Computed values

1. Si, Zr_i defect, charge +2, spin 1, about C3v symmetry, nucleus: Zr with 10 Si at 2.52 to 2.85 Å, part of the defect and with the most spin: r2SCAN on HSE06 geometries spin-up minus spin-down electron count in the atom's Voronoi cell 0.616 electrons